Computed values

Al2SiO5 on (0001) GaN, Ga atom (bonded to 1 F at 1.84 Å and 3 N at 1.92 to 1.94 Å; bonded to the added F; 1.0 Å into the GaN from the interface at the Ga face (0001) of GaN) at a Ga dangling bond (backed by three N) with added F (charge 0; 0.2 Å into the GaN from the interface at the Ga face (0001) of GaN) in a stack by hybrid DFT (HSE06) (remark: one small model of the interface) → ground-state IAO charge of Ga 0.99 e
Si-C bond rupture in the SiF3-CF3 model cluster by HF2⁻(aq), representing a pristine or plasma-processed low-k film, 3 additional explicit H₂O, etchant at 1 mol L⁻¹, associative reaction path by PBE0-D3(BJ)/SMD//B3LYP-D4 (remark: this method missed its lab check; no saddle was found, so a constrained structure stands in for it) → G(TS1) − G(separated reactants) for Si–F formation at 25 °C 31.8 kJ mol⁻¹
H-terminated Ge(110), neutral Pb atom on Ge's site, surface supercell of 1.36 nm² by HSE06-D3(BJ)//r2SCAN+rVV10 (remark: r2SCAN+rVV10 missed its lab check) → segregation energy from the 6th layer to the outermost layer, negative when segregation is favoured 0.18 eV, segregation energy from the 6th to the 2nd atomic layer, negative if favorable -0.05 eV, segregation energy from the sixth atomic layer to the third atomic layer, negative if favourable -0.01 eV, energy of the atom in the fourth layer relative to the sixth layer -0.01 eV
complex of one oxygen vacancy and 2 hydrogen atoms near the interface of HfO2 on Ge(001), 0.4 Å deep in a-HfO2 from interface 1 (top (001) surface of Ge) by DFT (r2SCAN) (remark: one site in one model; the passivant doesn't stay bonded at the defect; not checked against measurements) → energy released on binding 2 free H atoms, EF = E_VBM of Ge 6.29 eV, energy to remove 2 H atoms to the free-atom limit, Fermi level at the Ge midgap 6.02 eV
a parallel bilayer of CdI2-type ZnBr2 sliding from AbC AbC to AbC BcA stacking, sites lettered from the bottom, anions in capitals by DFT (LDA) (remark: not checked against measurements; the LDA lacks long-range dispersion) → interlayer binding energy (AbC AbC stacking) 7.59 meV/Å²
zircon (ZrSiO4), interstitial H (H_{i}), total spin moment of 0 μB in the +1 charge state and 1 μB in the 0 charge state by DD-r2SCAN (remark: one charge is never the lowest (negative U)) → mass-weighted displacement ΔQ between charge states +1 and 0 1.42 amu^½ Å, largest atom displacement on changing charge state, +1/0 0.10 Å
H/Si(110) at a coverage of one H on every top-layer Si atom, etch step (*Si)(*SiH)SiBr2 + Br2(g) → (*SiH)SiBr3 + *SiBr (Br2 breaking the Si-Si back bond; once the site has reacted with 1 HBr), in-plane cell area of 1.25 nm² by r2SCAN+rVV10 → out-of-plane dipole change per cell with the reaction products still adsorbed (relative to the surface before reaction, positive outwards) -0.10 e Å
Pca2₁ HfO2 with Ba on 3.12% and Mo on 3.12% of the cation sites, at zero stress, single quasirandom Hf30BaMoO64 supercell without domain walls, tensor axes: 1 long axis, 3 along P (P = 0 in fluorite) by DFT (LDA) (remark: not checked against measurements; functionals disagree widely) → e33 -1.69 C/m²